Calculated properties

Calculations on the reaction Zr(NH3)* + NH3(g) → Zr(NH3)2* at a top Zr atom (originally bonded to already come out onto the surface, 6.4 Å from its site, and has 6 F) on fluorinated monoclinic ZrO2(-111), with 18.0 F per nm² (in a rebuilt form of the surface, 1.33 nm² cell) with ωB97M-V//r2SCAN+rVV10 (remark: not checked against measurements; includes a rearrangement of the surface; the surface has many rebuilt forms, and lower ones may exist; the surface is metastable, as it has a lower form) yield a reaction energy of the ligand's uptake of -1.50 eV. With ωB97M-V//r2SCAN+rVV10, we obtain for F₂/α-cristobalite SiO₂(101) with 4.9 Si–CH₃ nm⁻² (intact molecule, surface coverage 0.61 nm^-2) (remark: not checked against measurements; at best metastable, as a reacted form is lower in r2SCAN+rVV10) an adsorption energy (negative if bound) of -0.08 eV. With HSE06 ΔSCF on r2SCAN+rVV10 geometries, we obtain for an N atom (bonded to 2 C and Si, and to Ga of the surface) of intact adsorbed SiH(NMe2)3 on InGaZnO₄ (amorphous, 6.9 surface OH per nm²) (adsorption density 0.86 nm⁻²) (remark: its lab check passed, but had no case like this; one small patch, and a learned potential made the glass; the surface is metastable, as it has a lower form; at best metastable, as a reacted form is lower) a core-level N 1s binding energy (from the vacuum level of the adsorbate-free surface, calibrated to one measured line) of 404.21 eV. With rev-vdW-DF2, we obtain for the δ-Ni₂Si(100) slab in which one Ni atom 3.8 Å below the Ni-terminated surface is replaced by Br (bromine atom shifts off its nominal site on relaxing, crystal axes b < a < c) a height of Br above the clean surface's top atoms of -2.10 Å, a displacement of Br from the lattice site of 1.69 Å, a distance from Br to the nearest Ni of 2.30 Å, a distance from Br to the nearest Si of 2.68 Å, a Bader charge of Br of -0.39 e and a largest displacement of a host atom of 1.16 Å.